{"compound": "uncovered Cu(100) substrate", "system": "recoil ejection of Cu from the surface, outermost copper atom, bonded to 8 Cu neighbors in the surface, launched outward along the normal with 5.133 eV, 1.01 nm² surface cell at 0 K, one trajectory", "method": "r2SCAN molecular dynamics", "remark": "may be off, as the trajectory didn't conserve energy well", "F_restoring on Cu at t = 14.52 fs [eV/Å]": 1.14, "F_restoring on Cu at t = 26.84 fs [eV/Å]": 1.68, "F_restoring on Cu at t = 43.21 fs [eV/Å]": 1.52, "F_restoring on Cu at t = 61.96 fs [eV/Å]": 1.57, "F_restoring on Cu at t = 80.26 fs [eV/Å]": 1.16, "F_restoring on Cu at t = 106.56 fs [eV/Å]": 1.09}
{"compound": "non-crystalline In–Ga–Zn oxide with [In]:[Ga]:[Zn] = 2:1:2", "system": "Zn atom (bonded to 4 O at 1.93 to 2.08 Å), defect-free quenched configuration #4", "method": "r2SCAN with semicore states", "remark": "such values missed their lab check; a learned potential made the glass; the sign means little, as η is near 1", "⁶⁷Zn NQCC (C_Q) [MHz]": 25.0}
{"compound": "amorphous In-Ga mixed oxide with a molar In-to-Ga ratio of 2:1", "system": "In atom (bonded to 6 O; 3.08 Å from the defect) at an O vacancy holding one H (charge +1; as H on metal; the missing O was bonded to 1 In and 2 Ga; nearest metals Ga at 2.1 Å, Ga at 2.5 Å, In at 3.1 Å, Ga at 3.2 Å and Ga at 3.6 Å)", "method": "LAK on r2SCAN geometries", "remark": "such values missed their lab check, which had only other elements; a learned potential made the glass", "QCC C_Q for In-115 [MHz]": 268}
{"compound": "beta-gallia", "space_group": "#12", "system": "Pd_i diffusion, path: the lowest for long-range travel along one line, charge +2", "method": "DFT-PBEsol", "remark": "a rival form or path lies close; not checked against measurements", "pressure derivative of the migration barrier, dE_m/dP [Å^3]": 3.0, "∂Em/∂ε_biax in the (001) plane, tensile strain positive [meV/%]": -111, "dE_m/dε (uniaxial stress ∥ [100], tensile ε > 0) [meV/%]": -46}